First-principles data

Q: What does r2SCAN+rVV10 with HSE06 band edges give for BaF₂(110) (Fm-3m) on MgCl₂(0001) (P-3m1), coincidence cell 2?
A: The valence offset (film less substrate) is 0.767 eV and the conduction offset (film less substrate) is 2.60 eV.

Task: estimate the HSE06+SOC result for Ge/Si grown on Si₀.₂₅Ge₀.₇₅(110).
Answer: electron barrier from the first layer into the second -0.428 eV, hole barrier from the first layer into the second 0.691 eV, calculated first layer's gap 0.646 eV and calculated second layer's gap 0.909 eV
When the interface of Ge with Si is measured, the conduction band offset is 0.16 eV (Si's edge is the higher, average over several interfaces, amorphous or crystalline overlayers, photoemission). When the interface of Si with Ge is measured, the valence band offset is 0.83 eV (in size, film, Ge pseudomorphically strained on Si, X-ray photoelectron spectroscopy).

Q: What does r2SCAN+rVV10 with HSE06 band edges give for SrF₂(111) (Fm-3m) on BaZrO₃(100) (Pm-3m), coincidence cell 3?
A: The valence offset (film less substrate) is -3.21 eV and the conduction offset (film less substrate) is 1.18 eV.

Task: estimate the r2SCAN+rVV10 result for monolayer GaS on Au(111).
Answer: unrelaxed work of separation 0.465 J/m², spacing 2.96 Å, work function of the contact 5.18 eV and change of vacuum level on adding the sheet -0.776 eV

Q: What does DFT (PBEsol) give for Hf3Nb2Al3N (P63/mcm)?
A: The shear modulus is 86 GPa and the Young's modulus is 216 GPa.

Q: What does DFT (LDA) give for a (221) slab of orthorhombic ZrNi₃Be₂ (Cmmm, No. 65) (NM calculation)?
A: The surface energy is 2.57 J/m2.

Task: estimate the HSE06+SOC result for GaSb₀.₈₇₅As₀.₁₂₅/AlAs grown on In₀.₄₂₃Ga₀.₅₇₇As(110).
Answer: electron barrier from the first layer into the second 0.0859 eV, hole barrier from the first layer into the second 1.39 eV, calculated first layer's gap 0.376 eV and calculated second layer's gap 1.85 eV

Task: estimate the DFT (PBEsol) result for the (30-31) surface of TaWCo6 (P-6m2) (no spin).
Answer: surface energy 3.47 J/m2

Q: What does r2SCAN+rVV10 with HSE06 band edges give for InP(111)B (F-43m) on YSF(0001) (P6₃/mmc)?
A: The valence offset (film less substrate) is 1.98 eV and the conduction offset (film less substrate) is -0.174 eV.

Task: estimate the r2SCAN+rVV10 with HSE06 band edges result for Pnma Co2Si(001) on R-3m B(01-12), fit 2 (remark: this method failed a lab check: a barrier's change between two metals on one substrate).
Answer: electron barrier 1.35 eV and hole barrier 0.699 eV

Q: What does r2SCAN+rVV10 give for P42/mnm MgF2(101) on P42/mnm CoF2(101)?
A: The work of separation is 1.85 J/m², the shortest distance across is 1.98 Å and the interface dipole is -0.0975 eV.

Task: estimate the r2SCAN+rVV10 result for the Ag(100) (Fm-3m)/ZnGa₂O₄(100) (Fd-3m) interface.
Answer: shortest distance across 2.21 Å and interface dipole -1.40 eV

Q: What does DFT (r2SCAN) give for Ta2WZn (Fm-3m)?
A: The energy of formation is 0.06 eV/atom.

Q: What does DFT (r2SCAN) give for WN (Pm-3m)?
A: The net moment is 0.00 μB/atom.

Task: estimate the an optimally tuned hybrid (PBE-based, with a spin-orbit correction) result for triclinic BeZn₂P₂ (P1, No. 1).
Answer: calculated excess of the least direct gap over the band gap, by the optimally tuned hybrid 0.00 eV

Task: estimate the r2SCAN+rVV10 with HSE06 band edges result for Fm-3m Pt(111) on R-3c TeO3(11-20), fit 2 (remark: this method failed a lab check: a barrier's change between two metals on one substrate).
Answer: electron barrier -0.0604 eV and hole barrier 3.21 eV

Task: estimate the HSE06+SOC result for In₀.₃₁₂₅Ga₀.₆₈₇₅As₀.₇₅Sb₀.₂₅/In₀.₁₂₅Al₀.₆₂₅Ga₀.₂₅As₀.₆₂₅Sb₀.₃₇₅ grown on InP(001).
Answer: electron barrier from the first layer into the second 0.782 eV, hole barrier from the first layer into the second 0.203 eV, calculated first layer's gap 0.495 eV and calculated second layer's gap 1.48 eV

Q: What does r2SCAN+rVV10 with HSE06 band edges give for the FeAl₃Si₂(001) (Pbcn)/MgO(100) (Fm-3m) interface, coincidence cell 2 (remark: this method failed a lab check: a barrier's change between two metals on one substrate)?
A: The electron barrier is 2.48 eV and the hole barrier is 4.21 eV.

Task: estimate the r2SCAN+rVV10 with HSE06 band edges result for the Rh₂P(110) (Fm-3m)/AlN(11-20) (P6₃mc) interface (remark: this method failed a lab check: a barrier's change between two metals on one substrate).
Answer: electron barrier 3.18 eV and hole barrier 2.46 eV

Task: estimate the r2SCAN+rVV10 result for the TiO₂(112) (I4₁/amd)/ZrO₂(100) (P4₂/nmc) interface, coincidence cell 2.
Answer: work of separation 1.38 J/m², shortest distance across 1.78 Å and interface dipole 1.52 eV

Task: estimate the DFT (r2SCAN) result for hexagonal W₃ReC₄ (P-6m2, No. 187).
Answer: shear modulus 305 GPa and Young's modulus 735 GPa

Task: estimate the r2SCAN+rVV10 with HSE06 band edges result for the Pt(110)–MoSSe monolayer (S side down) interface (remark: this method failed a lab check: a barrier's change between two contacts, against spectra).
Answer: electron barrier 0.755 eV and hole barrier 1.19 eV

Q: What does r2SCAN+rVV10 with HSE06 band edges give for SnS₂(0001) (P-3m1) on KErTe₂(10-14) (R-3m) (remark: 4f levels left out)?
A: The valence offset (film less substrate) is -2.28 eV and the conduction offset (film less substrate) is -1.65 eV.

Task: estimate the r2SCAN+rVV10 result for the TiO₂(100) (P4₂/mnm)/SnSe(100) (Pnma) interface.
Answer: work of separation 0.297 J/m², shortest distance across 2.76 Å and interface dipole 0.433 eV

Q: What does r2SCAN+rVV10 with HSE06 band edges give for CaCN₂(01-12) (R-3m) on ZnSe(100) (F-43m)?
A: The valence offset (film less substrate) is -1.09 eV and the conduction offset (film less substrate) is 1.42 eV.

Task: estimate the r2SCAN+rVV10 result for the BeO(10-10) (P6₃mc)/LaNbO₄(110) (C2/c) interface.
Answer: work of separation 0.977 J/m², shortest distance across 1.62 Å and interface dipole 1.78 eV

Q: What does HSE06+SOC give for Ga₀.₄₃₇₅In₀.₅₆₂₅As/Al₀.₄₃₇₅Ga₀.₅₆₂₅P₀.₁₈₇₅Sb₀.₈₁₂₅ grown on InP(001)?
A: The electron barrier from the first layer into the second is 0.991 eV, the hole barrier from the first layer into the second is -0.438 eV, the calculated first layer's gap is 0.601 eV and the calculated second layer's gap is 1.15 eV.

Q: What does r2SCAN+rVV10 with HSE06 band edges give for P3121 GeO2(10-10) on I-42d CuBS2(103)?
A: The valence offset (film less substrate) is -2.32 eV and the conduction offset (film less substrate) is 0.371 eV.

Q: What does r2SCAN+rVV10 with HSE06 band edges give for Cmcm Nb2B3(010) on R-3m KLaO2(10-11), fit 2 (remark: this method failed a lab check: a barrier's change between two metals on one substrate)?
A: The electron barrier is 1.50 eV and the hole barrier is 3.63 eV.

Task: estimate the r2SCAN+rVV10 with HSE06 band edges result for Sr₃Ti₂O₇(001) (I4/mmm) on MoSe₂(0001) (P6₃/mmc).
Answer: valence offset (film less substrate) 0.0285 eV and conduction offset (film less substrate) 2.08 eV

Q: What does r2SCAN+rVV10 with HSE06 band edges give for Pmc21 ScAlN2(010) [wurtzite (10-10)] on Pm-3m BaZrO3(110)?
A: The valence offset (film less substrate) is 2.04 eV and the conduction offset (film less substrate) is 1.57 eV.

Task: estimate the r2SCAN+rVV10 result for the Li₂Te(111) (Fm-3m)/ZnSe(110) (F-43m) interface.
Answer: work of separation 0.362 J/m², shortest distance across 2.47 Å and interface dipole -1.37 eV